At the r2SCAN level, SrBiCuS3 (P21/m) shows an energy offset between the first and second valence bands of 0.13 eV.